Relaxed structures from a DFT study of C on In's site at the P core of the 90° Shockley partial in InP (F-43m)

They can include metastable forms and reference structures, such as a clean host or a free molecule. Learned potentials proposed many of the starting structures, and made any amorphous part.

The defect in the dipole's cell (CIn287P288, net moment 1 μB), relaxed in r2SCAN:
576
Lattice="20.4103 -20.5032 0.021 22.9027 20.5032 -0.0398 0 0 16.707" pbc="T T T"
P 11.421 -10.655 0.026
P 21.162 -7.257 0
P 28.309 -7.278 0.002
In 30.71 -6.463 0.018
In 8.95 -6.362 0.019
P 30.787 -3.897 0.018
P 8.846 -3.808 0.018
In 3.94 -2.979 0.009
In 18.956 -2.986 -0.002
In 33.154 -3.034 0.031
P 19.373 -0.45 -0.006
In 1.087 0.425 0.004
In 8.176 0.401 0.037
P 36.871 2.94 -0.01
P 22.078 2.991 -0.007
In 17.379 3.895 -0.002
In 24.496 3.866 -0.007
P 17.443 6.44 0.007
P 24.602 6.423 -0.002
P 31.882 6.384 0.049
In 19.833 7.279 -0.003
In 27.022 7.272 0.006
In 34.309 7.265 -0.002
P 12.644 9.777 -0.016
P 19.838 9.831 0.003
P 27.051 9.834 -0.003
In 15.02 10.654 0.002
In 22.232 10.695 -0.01
In 29.472 10.692 0.012
P 14.962 13.218 0.031
P 22.168 13.254 -0.018
P 29.436 13.254 -0.012
In 24.574 14.106 -0.022
P 24.426 16.662 -0.036
P 3.512 -0.441 0.067
In 31.862 3.808 0.128
In 14.548 0.585 0.197
P 33.921 -0.594 0.832
In 12.056 0.59 1.462
P 35.973 -0.618 1.727
P 12.765 -3.716 1.93
In 12.681 -6.293 2.033
P 30.039 -0.49 2.007
In 25.391 0.44 2.001
In 40.813 0.443 2.035
P 11.425 3.034 2.011
In 6.748 3.888 2.032
In 13.788 3.935 2.046
In 9.061 7.268 2.028
P 20.747 16.651 2.016
In 23.155 17.508 2.032
P 22.808 20.057 2.044
P 17.611 -17.509 2.09
In 20.023 -16.651 2.096
P 19.909 -14.096 2.094
P 27.078 -14.068 2.067
In 15.03 -13.263 2.099
In 22.316 -13.244 2.092
P 15.042 -10.682 2.094
P 22.289 -10.686 2.089
P 29.445 -10.693 2.077
In 31.854 -9.915 2.086
In 10.219 -9.756 2.121
In 17.472 -9.821 2.095
In 24.688 -9.824 2.089
P 31.843 -7.378 2.092
P 17.535 -7.254 2.099
P 24.733 -7.268 2.086
P 10.236 -7.169 2.105
In 19.964 -6.403 2.09
In 27.133 -6.426 2.085
P 27.259 -3.868 2.074
P 5.2 -3.813 2.11
P 20.144 -3.843 2.091
In 36.455 -3.14 2.071
In 22.579 -2.973 2.064
In 29.65 -3.03 2.104
In 7.631 -2.915 2.144
In 15.3 -2.931 2.063
P 15.914 -0.442 2.12
P 22.955 -0.428 2.063
In 4.766 0.426 2.132
In 18.287 0.422 2.112
P 4.383 2.973 2.072
P 18.513 2.98 2.085
P 25.715 2.989 2.069
In 35.537 3.721 2.079
In 28.166 3.834 2.086
In 20.905 3.852 2.088
P 35.508 6.32 2.071
P 21.007 6.411 2.088
P 28.244 6.402 2.091
P 13.841 6.469 2.079
In 16.237 7.279 2.083
In 23.407 7.281 2.088
In 30.677 7.251 2.144
P 16.225 9.832 2.091
P 23.432 9.842 2.083
P 30.707 9.832 2.102
In 18.618 10.677 2.079
In 25.843 10.702 2.085
P 18.549 13.234 2.067
P 25.799 13.264 2.072
In 20.94 14.097 2.061
In 28.218 14.131 2.079
In 34.206 -6.508 2.188
P 34.093 -3.97 2.256
P 7.221 -0.378 2.254
P 33.033 2.873 2.251
In 32.353 0.394 2.627
P 12.319 -0.419 3.855
In 37.05 0.425 3.999
In 11.648 -2.885 4.088
P 26.457 -0.442 4.139
P 39.53 -0.438 4.056
In 28.84 0.427 4.054
P 14.925 2.969 4.119
P 7.871 3.1 4.142
In 39.276 3.835 4.133
In 10.263 3.93 4.11
P 10.254 6.472 4.118
P 24.378 16.654 4.133
In 19.585 17.523 4.123
P 21.215 -17.523 4.182
In 23.617 -16.666 4.184
P 16.272 -14.107 4.182
P 23.501 -14.111 4.18
In 25.896 -13.259 4.172
In 18.693 -13.248 4.18
P 11.426 -10.679 4.198
P 18.68 -10.688 4.179
P 25.852 -10.706 4.175
In 28.249 -9.884 4.169
In 13.84 -9.765 4.175
In 21.094 -9.832 4.177
P 21.153 -7.273 4.176
P 28.249 -7.342 4.175
P 13.873 -7.18 4.153
In 30.657 -6.606 4.182
In 16.328 -6.364 4.185
In 23.559 -6.406 4.173
In 9.029 -6.232 4.196
P 30.655 -4.083 4.171
P 23.716 -3.85 4.17
P 37.641 -3.895 4.19
P 16.466 -3.802 4.192
P 9.061 -3.627 4.199
In 3.894 -2.992 4.181
In 18.945 -2.971 4.183
In 26.118 -2.989 4.165
P 3.513 -0.448 4.175
P 19.376 -0.436 4.239
In 1.107 0.428 4.151
In 14.718 0.396 4.194
In 21.806 0.429 4.186
P 29.36 2.947 4.195
P 22.096 2.983 4.169
P 36.834 2.969 4.155
In 17.311 3.835 4.159
In 24.513 3.852 4.163
P 31.883 6.343 4.249
P 17.403 6.399 4.168
P 24.619 6.417 4.168
In 34.312 7.235 4.169
In 12.651 7.277 4.166
In 19.798 7.258 4.168
In 27.037 7.285 4.176
P 12.637 9.816 4.17
P 19.812 9.818 4.165
P 27.078 9.855 4.168
In 15.035 10.63 4.195
In 22.209 10.685 4.164
In 29.501 10.739 4.181
P 15 13.175 4.236
P 22.147 13.245 4.151
P 29.505 13.321 4.16
In 17.37 14.054 4.173
In 24.553 14.1 4.152
In 31.856 3.757 4.343
In 8.351 0.581 4.382
In 32.944 -3.138 4.458
P 32.266 -0.647 5.119
In 10.838 0.581 5.651
P 30.194 -0.635 5.96
In 40.788 0.428 6.149
In 29.604 -3.125 6.241
P 36.103 -0.509 6.156
P 11.428 3.03 6.174
P 18.487 2.977 6.249
In 13.82 3.847 6.222
In 20.893 3.841 6.247
P 13.834 6.404 6.235
In 9.062 7.263 6.219
In 23.402 7.27 6.25
P 23.426 9.832 6.248
P 25.788 13.249 6.237
In 20.949 14.1 6.242
In 28.205 14.11 6.238
P 20.761 16.658 6.236
In 23.165 17.52 6.231
P 22.819 20.072 6.196
P 17.586 -17.521 6.266
In 20.006 -16.665 6.268
P 19.897 -14.106 6.271
P 27.077 -14.074 6.274
In 22.307 -13.254 6.269
In 15.069 -13.224 6.272
P 15.058 -10.655 6.259
P 22.279 -10.695 6.269
P 29.447 -10.693 6.259
In 31.85 -9.893 6.283
In 10.22 -9.763 6.283
In 17.487 -9.813 6.267
In 24.678 -9.833 6.26
P 31.843 -7.354 6.291
P 17.548 -7.253 6.26
P 24.718 -7.278 6.266
P 10.234 -7.176 6.279
In 27.119 -6.455 6.267
In 19.975 -6.402 6.268
In 12.678 -6.298 6.264
P 27.216 -3.901 6.273
P 5.178 -3.841 6.255
P 20.155 -3.847 6.268
P 12.752 -3.714 6.269
In 36.467 -3.059 6.294
In 22.591 -2.981 6.284
In 7.597 -2.922 6.261
In 15.267 -2.916 6.299
P 6.978 -0.434 6.315
P 22.975 -0.439 6.273
In 4.607 0.419 6.297
In 18.127 0.429 6.307
In 25.383 0.45 6.265
P 4.373 2.978 6.257
P 25.701 2.998 6.264
In 35.627 3.832 6.294
In 6.749 3.879 6.257
In 28.14 3.851 6.262
P 20.998 6.403 6.251
P 28.237 6.413 6.27
P 35.555 6.397 6.262
In 16.225 7.246 6.261
In 30.67 7.262 6.314
P 16.23 9.8 6.278
P 30.703 9.839 6.273
In 18.622 10.655 6.258
In 25.837 10.689 6.251
P 18.568 13.211 6.255
In 34.223 -6.519 6.352
P 15.667 -0.378 6.416
P 34.149 -3.979 6.541
P 33.212 2.92 6.452
In 33.822 0.436 6.858
P 10.566 -0.44 8.029
In 29.168 0.424 8.229
In 37.335 0.389 8.193
In 25.891 -13.208 8.346
P 25.872 -10.659 8.349
In 28.276 -9.832 8.342
P 13.904 -7.225 8.329
P 16.506 -3.84 8.347
In 11.27 -2.906 8.258
P 39.72 -0.458 8.288
P 19.373 -0.449 8.345
P 26.68 -0.431 8.281
In 21.776 0.443 8.333
P 7.927 2.976 8.323
P 22.076 2.992 8.343
P 29.403 2.97 8.33
P 15.002 3.097 8.333
In 39.278 3.85 8.331
In 10.289 3.883 8.274
In 17.378 3.893 8.343
In 24.494 3.867 8.344
P 10.251 6.431 8.3
P 17.442 6.437 8.344
P 24.599 6.424 8.346
In 12.653 7.231 8.322
In 19.831 7.279 8.342
P 12.645 9.775 8.333
P 19.837 9.831 8.343
P 27.049 9.833 8.345
In 22.231 10.695 8.338
P 22.169 13.254 8.327
P 29.434 13.254 8.335
In 17.378 14.03 8.348
In 24.575 14.108 8.328
P 24.428 16.663 8.306
In 19.553 17.485 8.349
P 21.209 -17.522 8.357
In 23.607 -16.662 8.361
P 16.278 -14.092 8.365
P 23.506 -14.102 8.357
In 18.7 -13.237 8.363
P 11.421 -10.662 8.378
P 18.685 -10.674 8.361
In 13.848 -9.795 8.354
In 21.102 -9.819 8.359
P 21.164 -7.257 8.362
P 28.307 -7.278 8.355
In 30.707 -6.46 8.371
In 8.948 -6.363 8.368
In 16.348 -6.393 8.351
In 23.577 -6.392 8.363
P 30.783 -3.896 8.372
P 37.579 -3.929 8.424
P 8.844 -3.809 8.365
P 23.786 -3.832 8.379
In 3.942 -2.978 8.355
In 18.956 -2.986 8.353
In 26.22 -2.969 8.408
P 3.513 -0.441 8.42
In 1.088 0.425 8.355
In 8.175 0.401 8.389
P 36.865 2.927 8.367
P 31.888 6.355 8.401
In 27.021 7.271 8.356
In 34.307 7.256 8.352
In 15.035 10.613 8.374
In 29.47 10.691 8.358
P 14.998 13.167 8.417
In 14.545 0.584 8.547
In 31.879 3.769 8.497
In 33.144 -3.088 8.767
P 33.891 -0.621 9.329
In 12.054 0.586 9.813
P 35.977 -0.653 10.127
P 12.76 -3.715 10.28
P 17.62 -17.504 10.445
In 20.032 -16.645 10.449
P 19.916 -14.09 10.447
P 27.076 -14.067 10.42
In 22.323 -13.236 10.445
P 15.045 -10.678 10.449
P 22.302 -10.677 10.444
P 29.443 -10.695 10.427
In 31.853 -9.937 10.439
In 17.474 -9.818 10.45
In 24.702 -9.813 10.445
P 31.839 -7.397 10.441
P 24.759 -7.255 10.447
In 19.964 -6.399 10.448
In 27.16 -6.411 10.448
In 12.678 -6.293 10.383
In 22.567 -2.966 10.44
In 15.293 -2.929 10.412
P 30.107 -0.487 10.404
P 22.96 -0.422 10.414
In 25.4 0.45 10.352
In 40.83 0.45 10.397
P 4.383 2.974 10.424
P 11.423 3.029 10.364
P 18.509 2.983 10.434
P 25.715 2.998 10.421
In 28.171 3.829 10.438
In 6.748 3.888 10.386
In 13.786 3.928 10.398
In 20.902 3.854 10.436
P 35.512 6.331 10.428
P 21.004 6.412 10.435
P 28.245 6.399 10.438
P 13.841 6.461 10.43
In 16.247 7.242 10.436
In 9.059 7.265 10.382
In 23.405 7.282 10.437
P 16.249 9.787 10.447
P 23.432 9.842 10.431
P 30.705 9.834 10.448
In 18.636 10.65 10.437
In 25.843 10.703 10.434
P 18.583 13.202 10.432
P 25.802 13.265 10.421
In 20.964 14.083 10.424
In 28.221 14.131 10.428
P 20.815 16.638 10.402
In 23.204 17.513 10.396
P 22.823 20.059 10.403
In 15.034 -13.257 10.455
In 10.217 -9.753 10.469
P 17.535 -7.251 10.454
P 10.233 -7.167 10.455
P 27.41 -3.859 10.502
P 5.205 -3.813 10.457
P 20.136 -3.838 10.453
In 29.847 -3.035 10.548
In 7.635 -2.916 10.493
P 15.911 -0.442 10.47
In 4.769 0.427 10.485
In 18.284 0.425 10.461
In 35.53 3.734 10.451
In 30.678 7.253 10.485
In 34.222 -6.614 10.564
In 36.399 -3.16 10.577
P 7.223 -0.379 10.606
P 33.048 2.862 10.626
P 33.987 -4.082 11.053
In 32.39 0.385 11.204
P 12.319 -0.42 12.209
In 11.646 -2.885 12.441
P 39.54 -0.433 12.412
In 28.833 0.435 12.409
In 37.058 0.439 12.356
P 21.225 -17.514 12.536
In 23.627 -16.654 12.538
P 16.281 -14.095 12.536
P 23.514 -14.097 12.533
In 18.703 -13.24 12.534
In 25.91 -13.238 12.526
P 11.425 -10.662 12.55
P 18.689 -10.68 12.532
P 25.884 -10.679 12.528
In 13.841 -9.756 12.527
In 21.104 -9.825 12.531
In 28.286 -9.844 12.522
P 21.164 -7.265 12.53
P 28.319 -7.288 12.53
P 13.871 -7.173 12.506
In 30.734 -6.535 12.54
In 16.325 -6.36 12.537
In 23.571 -6.396 12.527
In 9.029 -6.231 12.548
P 16.452 -3.797 12.544
P 23.745 -3.841 12.524
In 3.918 -2.991 12.538
In 18.925 -2.963 12.533
In 26.157 -2.99 12.527
P 3.523 -0.448 12.529
P 26.452 -0.437 12.489
In 1.121 0.436 12.506
In 14.717 0.394 12.548
In 21.8 0.44 12.532
P 14.925 2.966 12.473
P 22.092 2.992 12.52
P 29.368 2.958 12.546
P 36.851 2.985 12.511
P 7.869 3.097 12.495
In 17.313 3.825 12.516
In 39.288 3.847 12.487
In 10.262 3.924 12.463
In 24.51 3.86 12.513
P 17.408 6.385 12.531
P 24.618 6.424 12.519
P 10.252 6.466 12.471
In 19.803 7.245 12.525
In 12.651 7.261 12.519
In 27.037 7.287 12.522
In 34.312 7.256 12.519
P 12.64 9.801 12.523
P 19.824 9.802 12.526
P 27.078 9.857 12.518
In 22.22 10.675 12.522
In 29.501 10.742 12.529
P 22.166 13.233 12.513
P 29.504 13.323 12.512
In 17.395 14.009 12.531
In 24.567 14.097 12.509
P 24.411 16.651 12.496
In 19.634 17.537 12.478
P 31.248 -3.991 12.567
C 33.073 -3.857 12.628
P 37.717 -3.937 12.564
P 9.06 -3.626 12.553
P 19.371 -0.43 12.589
P 31.88 6.376 12.596
In 15.057 10.557 12.551
P 15.041 13.092 12.589
In 8.351 0.579 12.736
In 31.862 3.799 12.684
P 32.221 -0.752 13.59
In 10.838 0.579 14.006
P 33.936 -3.981 14.255
P 30.16 -0.573 14.348
In 29.796 -3.096 14.544
In 36.327 -3.034 14.477
P 36.053 -0.476 14.48
In 40.8 0.435 14.5
P 11.428 3.028 14.529
P 22.829 20.075 14.546
P 17.597 -17.514 14.618
In 20.015 -16.658 14.622
P 19.905 -14.099 14.625
P 27.076 -14.073 14.628
In 15.081 -13.204 14.624
In 22.315 -13.247 14.622
P 22.292 -10.686 14.62
P 29.445 -10.695 14.614
P 15.064 -10.639 14.611
In 31.85 -9.915 14.636
In 10.22 -9.755 14.638
In 17.492 -9.804 14.618
In 24.692 -9.824 14.611
P 31.84 -7.376 14.649
P 24.741 -7.268 14.613
P 10.234 -7.169 14.634
P 17.548 -7.246 14.611
In 34.208 -6.53 14.63
In 19.975 -6.397 14.615
In 27.143 -6.441 14.614
In 12.678 -6.294 14.619
P 27.369 -3.899 14.565
P 5.185 -3.842 14.619
P 20.141 -3.843 14.61
P 12.748 -3.711 14.625
In 22.57 -2.975 14.612
In 7.602 -2.922 14.62
P 22.962 -0.433 14.618
In 25.366 0.465 14.604
P 4.374 2.98 14.613
P 18.488 2.977 14.61
P 25.698 3.009 14.612
In 13.82 3.843 14.577
In 20.894 3.84 14.606
In 6.749 3.879 14.611
In 28.139 3.864 14.606
In 35.646 3.879 14.637
P 13.835 6.4 14.592
P 21.001 6.401 14.612
P 28.235 6.425 14.62
P 35.566 6.435 14.61
In 16.229 7.23 14.626
In 9.061 7.261 14.572
In 23.405 7.268 14.608
P 23.43 9.829 14.609
P 30.702 9.853 14.626
In 18.632 10.638 14.617
In 25.842 10.686 14.607
P 18.585 13.19 14.618
P 25.794 13.247 14.597
In 20.96 14.093 14.595
In 28.21 14.109 14.596
P 20.8 16.652 14.578
In 23.193 17.524 14.584
In 15.261 -2.913 14.655
P 6.98 -0.435 14.672
In 4.61 0.421 14.653
In 18.127 0.43 14.663
In 30.665 7.28 14.664
P 16.24 9.781 14.65
P 15.666 -0.377 14.771
P 33.222 3.023 14.793
In 33.759 0.536 15.121
P 10.568 -0.439 16.386
In 37.324 0.401 16.503
In 29.103 0.455 16.548
P 37.524 -3.912 16.6
In 26.208 -2.973 16.647
In 39.923 -3.012 16.645
In 11.271 -2.905 16.617
P 39.708 -0.451 16.624
P 26.638 -0.429 16.624
In 10.29 3.885 16.628
P 21.209 -17.522 16.713
In 23.607 -16.662 16.717
P 16.281 -14.086 16.716
P 23.507 -14.102 16.712
In 18.703 -13.234 16.715
In 25.891 -13.208 16.701
P 18.686 -10.672 16.711
P 25.873 -10.659 16.704
In 13.85 -9.791 16.708
In 21.102 -9.819 16.708
In 28.277 -9.832 16.701
P 13.905 -7.222 16.683
In 16.349 -6.392 16.705
In 23.574 -6.393 16.702
P 16.506 -3.839 16.7
P 23.777 -3.835 16.683
In 21.776 0.442 16.687
P 7.928 2.977 16.677
P 29.391 2.995 16.682
P 15.004 3.099 16.689
In 39.283 3.856 16.679
P 10.252 6.433 16.653
In 12.655 7.234 16.678
In 17.353 14.047 16.672
